According to PBEsol on HSE06 geometries, the complex formed by Mg incorporated on the Si sublattice and the Li interstitial in α-quartz SiO₂ (charge +1, spin 1, about C2 symmetry, nucleus: O with 2 Si at 1.60 to 1.63 Å, 2.5 Å from the atom with the most spin, mean of 2 alike) (remark: the ground state is unsure) has a ¹⁷O hyperfine coupling (Axx + Ayy + Azz)/3 of -2.95 MHz, a ¹⁷O anisotropic hfi parameter (A∥ − a)/2 of -8.31 MHz, a ¹⁷O quadrupolar coupling constant CQ of -4.10 MHz and a Voronoi spin population of the atom of 0.098 electrons.
At the PBEsol ΔSCF on r2SCAN+rVV10 geometries level, a C atom (in C10H24N3W; bonded to 3 H and C; one of 6 alike) of reacted W(NtBu)2(NMe2)2 (split into C10H24N3W (on Al and N) and C2H6N (on Al)) on pristine AlN (101̄0) facet (surface concentration Γ = 0.59 nm⁻²) (remark: not checked against measurements; other products may be lower) shows a core-level C 1s binding-energy shift (relative to C bonded to 3 H and C in gaseous W(NtBu)2(NMe2)2) of 0.14 eV.
At the RPBE-D3(0) on r2SCAN+rVV10 geometries level, one fluorine atom on suspended monolayer 1H-MoS₂ with a single top-side sulfur vacancy (at the TS for diffusion through the layer) (remark: bonds of the sheet break open) shows a total m_spin of 1 μ_B.
According to RPBE on rescaled r2SCAN geometries, an added boron atom in amorphous WSi₂ (in one cell, at the most stable site, with nearby atoms Si 2.20, W 2.23, Si 2.37, Si 2.37, W 2.39, W 2.41, W 2.45 Å away, without zero-point energy) (remark: not checked against measurements; the glass itself settled at a site, which makes this unsure; a site's energy may be too low, if the glass itself settled; a most stable site has a host atom moved to another place, and a lower one may have been missed; a learned potential made the glass) has a minimum solution energy over sites, per atom, relative to α-rhombohedral B of -0.26 eV.
According to DFT (LDA), the SnSSe/SnSe₂ heterobilayer (SnSSe on top, ordered Se-Sn-S from the bottom) at the midpoint between the AbC AcB and AbC BaC stackings (registry given bottom first, anions in caps, strained to a shared lattice constant a) (remark: not checked against measurements) has a total energy minus that of the AbC AcB-stacked structure of 33.49 meV per unit cell, a van der Waals gap (distance between facing atomic planes) of 2.951 angstrom and an electrostatic potential difference (vacuum above minus vacuum below) of -290.2 mV.
According to r2SCAN-D4/SMD//B3LYP-D4, the aqueous cleavage of the Si-Ge bond of Si(GeH3)(OH)2-GeH3 (a cluster model of SiGe) by HF2⁻ (2 further explicit waters, etchant at 1 mol/L, associative path) (remark: this method missed its lab check) has a Gibbs energy change ΔG for forming the prereaction complex from the separated reactants at 25 °C of 7.8 kJ mol⁻¹, a ΔG_TS1 relative to the sum of the isolated reactants (Si–F bond making, T = 25 °C) of 45.0 kJ mol⁻¹, a ΔG(INT1, adduct) at 25 °C relative to separated reactants of 27.2 kJ mol⁻¹, a Gibbs energy at 25 °C of the second transition state, where the silicon–germanium bond breaks, referenced to infinitely separated reactants of 35.0 kJ mol⁻¹, a free energy of intermediate 2, with the bond cleaved and a new group on the centre, relative to the isolated reactants at 25 °C of 3.9 kJ mol⁻¹ and a TS3 Gibbs energy vs. free reactants (3 H transfers, 25 °C) of 5.0 kJ mol⁻¹.
According to DFT-r2SCAN, an In atom (with a share of the trapped electrons; neighbours O at 2.12, 2.18, 2.20 and 2.32 Å; nearest metal Ga at 2.68 Å; 2.12 Å from the defect) at an O vacancy (charge 0; the missing O was bonded to 2 In, 1 Ga and 1 Zn; nearest metals Ga at 1.5 Å, In at 2.1 Å, In at 2.6 Å, Zn at 2.9 Å and Zn at 3.0 Å) in a-In–Ga–Zn–O with cation ratio In:Ga:Zn = 3:2:1 (remark: a learned potential made the glass) has a number of s electrons gained within the atom's sphere on introducing the defect of 0.09.
According to HISS, B on Si's site next to Mg on Si's site in 4H-SiC (P63mc) (on the quasi-cubic site of Si and the quasi-cubic site of Si, net spin 1 μB at charge -2 and 0 μB at charge -3, in a metastable form at charge -3) (remark: the pair isn't bound at some charges; such values missed their lab check) has a vertical emission energy for recombination of a conduction band electron with the defect in charge state -2 of 0.71 eV, a vertical photoionisation energy for electron release from charge state -3 of 1.70 eV, a classical (Franck-Condon) emission energy for radiative hole capture at charge -3 of 1.98 eV and a vertical photoionisation energy for hole release from charge state -2 of 2.97 eV.
At the rev-vdW-DF2 level, the reaction TaBr₅* + Al* → TaBr₄* + AlBr* on Al-terminated Al₃Ta(110) precovered with 17.2 Al per nm² (in-plane cell area 1.4 nm²) (remark: the saddle has no imaginary mode on a rigid slab) shows a tantalum-bromine distance in the activated complex (bond being broken) of 3.82 angstrom, a r(Br···Al) of the newly forming bond in the transition structure of 3.30 angstrom, a total net Bader charge of the adsorbed species in the TS geometry of -2.33 e and a ZPE(TS) − ZPE(reactant state) of 0.00 eV.
According to RPBE on r2SCAN geometries, W incorporated on the Ti sublattice in TiSi₂ (#63) (rich limits from the elemental reference phases or the onset of spontaneous vacancy formation, neglecting secondary compound phases) (remark: not checked against measurements) has a heat of solution of bulk tungsten at the Ti-rich limit of 1.58 eV and a heat of solution of bulk tungsten at the Si-rich limit of 0.21 eV.
At the optB88-vdW on rev-vdW-DF2 geometries level, an ordered monolayer of the sulfonic acid C10H5F17O3S (R-SO3H → RSO3* + H*, R = 1H,1H,2H,2H-perfluorodecyl, H* on a surface anion) on clean rutile TiO₂ (110) surface (2.09 molecules/nm², 2 per cell) (remark: this kind of calculation missed its lab check; sensitive to the slab's thickness; such changes were mostly too negative) shows a change in work function after coating, taken as the vacuum-level step with band bending neglected of -0.08 eV.
At the DD-RSH-CAM level, the Pt interstitial in GaP shows a nearest-neighbor Pt-P distance (charge state +2) of 2.32 angstrom, a nearest-neighbor Pt-P distance (charge state +1) of 2.30 angstrom and a nearest-neighbor Pt-P distance (charge state 0) of 2.34 angstrom.
At the DFT-r2SCAN level, the recoil ejection of Hf from the surface of a-HfO₂ with 6.7 OH per nm², modified by swapping OH for Cl at 1.7 per nm² (0 K, 1.19 nm² cell, Hf kicked outward along the normal, 6 Hf-O and 1 Hf-Cl bonds to the surface, 3.57 Å below the topmost atom) (remark: a learned potential made the glass) shows a mean hafnium-oxygen bond length to the surface before the kick of 2.14 angstrom, a length of the Hf-Cl bond anchoring it to the surface prior to recoil of 2.69 angstrom, a QTAIM charge of the kicked Hf atom prior to the kick of 2.62 e, an average QTAIM charge of the Cl atoms directly bonded to it before the impulse of -0.73 e and an average QTAIM charge of the O atoms directly bonded to it before the impulse of -1.31 e.
According to PBE0-D3(BJ)/SMD//B3LYP-D4, aqueous Sc-O scission with HCl as the etching species (ScCl₂(H₂O)-OSc(OH)₂(H₂O) cluster for Sc₂O₃) (microsolvated by 3 additional H2O, c(preassociated etchant) = 1 mol/L, entering ligand first adds to the metal center) (remark: this method missed its lab check; the metal has fewer neighbors than in many solids, so may react far more easily than its film; the metal may hold too few waters; ωB97M-V's barriers on metals are below measured ones; forms with a further bridge, which can be much lower, were left out) has a Gibbs energy of activation at 25 °C taken as the largest increase from the reactants or any preceding minimum of 51.9 kJ mol⁻¹ and a log10 of the pseudo-first-order Eyring rate constant per bond in s⁻¹ at 25 °C and 1 mol/L preassociated etchant of 3.7.
According to rev-vdW-DF2, the reaction AlH3(N(CH3)3)* → AlH2(N(CH3)3)* + H* on Al-terminated RuAl(100) precovered with 2.5 Me-amd per nm² (1.61 nm² cell, Me-amd: N,N'-dimethylacetamidinate) has an aluminum-hydrogen distance in the activated complex (bond being broken) of 3.58 angstrom, a rigid-slab imaginary frequency at the first-order saddle point, given as a positive number of 118 cm-1, a total net Bader charge of the adsorbed species in the TS geometry of -0.75 e and a ZPE(TS) − ZPE(reactant state) of -0.09 eV.
At the harmonic transition-state theory on optB88-vdW//rev-vdW-DF2 level, the Me-amd + O → CH₃NC(CH₃)NCH₂ + OH reaction on Cu(111), with all species adsorbed (Me-amd: N,N'-dimethylacetamidinate) (remark: the same calculation in rev-vdW-DF2 missed its lab check on barriers) shows a log10 of the site-normalized forward rate constant in s⁻¹ at unit coverages, 200 °C of 4.1, a log10 of the site-normalized forward rate constant in s⁻¹ at unit coverages, 300 °C of 5.5, a log10 of the site-normalized forward rate constant in s⁻¹ at unit coverages, 400 °C of 6.5 and a common logarithm of the rate constant of the back reaction in s⁻¹ per site, at 300 °C and unit coverages of 6.2.
At the r2SCAN+rVV10 level, polar orthorhombic (Pca21) Hf0.5Zr0.5O2 with Sr on 3.12% of the cation sites and compensating vacancies on 1.56% of the O sites (clamped to the polar phase's (001) plane at 0% biaxial strain, in its own lowest orientation, one quasi-random Zr16Hf15SrO63 cell) shows an O effective coordination number of 3.4 and an average bond distance of O to its bonded neighbors of 2.137 angstrom.
According to a mean-field microkinetic model on optB88-vdW//rev-vdW-DF2 (worse than guessing on published processes), thermal ALD of MoSi₂ on Mo/Si-terminated tetragonal MoSi₂(110) from MoCl₄, then SiH₄ (doses: 10 Pa for 2 s then 100 Pa for 10 s, with 5 s purges) (remark: this model missed its lab check; no growth of MoSi2; that may be false, as this functional puts deposition too far uphill) has a net Mo gain per ALD cycle at a substrate temperature of 100 °C of 0.00 atoms/nm² and a net Si gain per ALD cycle at a substrate temperature of 100 °C of 0.00 atoms/nm².
According to rev-vdW-DF2, a ZrSSe (Se-Zr-S from the bottom) on PtSe₂ bilayer in AbC BcA stacking (registry given bottom first, anions in caps, strained to a shared lattice constant a) (remark: not checked against measurements; sensitive to the choice of valence shells) has a stacking energy relative to AbC AbC of 35.48 meV per unit cell and a van der Waals gap (distance between facing atomic planes) of 3.097 angstrom.
According to rev-vdW-DF2//r2SCAN+rVV10, the reaction SbH* → Sb* + H* (decomposition of an adsorbed fragment; the group's H moves to a surface Ge atom that is two bonds from its site) bridging the two atoms of one dimer (Ge and Ge) on otherwise adsorbate-free Si(001)(2×1) whose topmost atomic layer is Ge (in-plane supercell area of 2.36 nm²) (remark: r2SCAN+rVV10 missed its lab check on barriers; a spin crossing wasn't calculated; the path was followed in a higher electronic state) has an energy barrier of 0.71 eV and an Ea (reverse) of 0.49 eV.
According to optB88-vdW//rev-vdW-DF2, AlH(CH₃)₂ adsorbed on Al/Ni-terminated NiAl(110) precovered with 3.0 Me-amd per nm² (1.64 nm² cell, Me-amd: N,N'-dimethylacetamidinate) (remark: the same calculation in rev-vdW-DF2 missed its lab check on clean surfaces) has an adsorption energy, with more negative values meaning stronger binding of -0.90 eV.
According to HSE06 ΔSCF on r2SCAN+rVV10 geometries, a surface O atom (bonded to H and 2 Al, and to Al of the adsorbate; donating 2 H bonds to O; level with the adsorbate-free surface's top heavy atom) beside the adsorbed product of the step O-AlMe(OiPr)* + H2O2 → O-Al(OMe)(OiPr)* + H2O (earlier: AlMe2(OiPr) monomer binds at O-H and loses Me as CH4) on hydroxylated (0001) surface of α-Al₂O₃ with a bridging OH density of 15.3 nm⁻² (surface concentration Γ = 0.73 nm⁻²) (remark: its lab check passed, but had no case like this; the product may have lower forms) has an O 1s binding energy (referenced to the vacuum level of the adsorbate-free surface, calibrated to one measured line) of 535.72 eV and a ΔBE(O 1s) vs. the substrate peak of 1.57 eV.
According to DD-RSH-CAM, the K interstitial in α-BeO (remark: a lower state may be missing; the carriers may be the host's own; the host's gap may be too wide; the guest may have taken a host atom's site; this method missed its lab check) has a (0/+1) level relative to the valence band maximum of 8.36 eV and a (0/+1) level's depth below the conduction band minimum of 3.30 eV.
According to r2SCAN+rVV10, an unsupported (0001) slab of corundum-type α-Al₂O₃ (space group R3̄c) containing 7 cation layers (1 lanthanum in place of aluminum per 78 Å² cell, second cation layer, clean surfaces, 2×2, Miller indices from a 4.8×4.8×13.0 Å cell) (remark: not checked against measurements) has an average bond-vector change from doping in cation layer 7, counting from the doped side of 0.00 angstrom.
At the harmonic transition-state theory on RPBE//rev-vdW-DF2 level, the reaction IrF6* → IrF5* + F* on Ir(111) precovered with 21.3 B per nm² (1.03 nm² cell) (remark: the surface itself rearranges; the search may have missed a lower arrangement of the layer; may be too fast, as any rise to the separated fragments isn't counted) shows a log10 of the fraction of gas-phase collisions with the surface that lead to reaction at 300 °C of 0.0.
At the HISS level, a missing O atom near the interface of noncrystalline SiO₂ with the β-Ga₂O₃(010) surface (distance to interface 1 = 5.8 Å, in a-SiO₂, Si coordination number 2) (remark: one site in one model; a metastable level in HSE06; includes a wider rearrangement of the stack; not converged with the cell's size; the same calculation in HSE06 missed its lab check) shows a (+2/+1) charge-state transition level above the valence-band edge of β-Ga₂O₃ of 3.65 eV.
According to DFT-r2SCAN, the (001) ZrSi₂ surface (#63) (C49 structure, axes c < a < b, 18.3 Å slab, relaxed in the 1×1 cell, cut between atomic planes 1.83 Å apart, with Zr and Si outermost on both sides, for the Si atom 1.88 Å below the outermost atom) has an out-of-plane displacement Δz from the bulk site (positive outward) of 0.08 angstrom, an in-plane shift Δr∥ from the bulk lattice site of 0.02 angstrom, a Bader effective charge Q of -0.57 e and a nearest-neighbour Si-Si distance of 2.475 angstrom.
At the PBEsol on HSE06 geometries level, the complex formed by In at a substitutional site and Se at a substitutional site in Si (charge 0, spin 1/2, about C3v symmetry, nucleus: Se with 3 Si at 2.48 Å and 1 In at 2.74 Å, part of the defect, 2.48 Å from the atom with the most spin) (remark: probably depends on the cell's size; the isotropic part lacks core polarization; in a test radical the isotropic part was over 25% off the all-electron value) shows an A_iso(⁷⁷Se) of 1021 MHz and an anisotropic ⁷⁷Se hyperfine coupling constant b (A∥ = a + 2b) of 7.09 MHz.
At the r2SCAN on HSE06 geometries level, S at a substitutional site in C (#227) (charge -1, spin 1/2, about C2v symmetry, nucleus: C with 4 C at 1.52 to 1.55 Å, 3.75 Å from the atom with the most spin, mean of 4 alike) (remark: probably depends on the cell's size; in a test radical the isotropic part was over 25% off the all-electron value) shows an isotropic ¹³C hyperfine coupling constant of 25.5 MHz and a dipolar part of the ¹³C hyperfine interaction, (A∥ − A_iso)/2 of 1.08 MHz.
At the r2SCAN molecular dynamics level, the N recoil in GaN (#186) (WZ, 4 bonds to Ga, 192-atom cell, 0 K, knock-on ≈3° off [101̄0], 59° from head-on with a bonded atom, impact parameter b = 0.5 Å to Ga 3.7 Å ahead, E_PKA = 20.6 eV, single run) shows a ΔE_pot at 2.67 fs (relative to the pristine crystal) of 1.41 eV, a ΔE_pot at 4.02 fs (relative to the pristine crystal) of 2.67 eV, a ΔE_pot at 5.39 fs (relative to the pristine crystal) of 3.95 eV, a ΔE_pot at 8.28 fs (relative to the pristine crystal) of 6.26 eV, a ΔE_pot at 11.4 fs (relative to the pristine crystal) of 8.97 eV and a ΔE_pot at 17.7 fs (relative to the pristine crystal) of 12.79 eV.
According to rev-vdW-DF2, Ni(dmap)2 adsorbed on Ni/Si-terminated NiSi(111) precovered with 7.8 Ni per nm² (1.54 nm² cell, dmap: 1-dimethylamino-2-propoxide) has an adsorbate net charge from Bader charge analysis of -0.53 e, an adsorption-induced work function change of -1.42 eV and a largest harmonic frequency of the adsorbed species of 3045 cm-1.
According to HSE06 on r2SCAN geometries, an In atom (bonded to 5 O; 3.98 Å from the defect) at interstitial H (charge -1; as H on metal; nearest metals Zn at 1.7 Å, Zn at 1.8 Å, Zn at 2.8 Å, Zn at 3.1 Å and In at 3.5 Å) in amorphous In-Zn oxide (In:Zn = 1:1) (remark: such values missed their lab check, which had only other elements; a learned potential made the glass; usually not the lowest form at this charge) has a ¹¹⁵In nuclear quadrupole coupling constant (C_Q) of 325 MHz.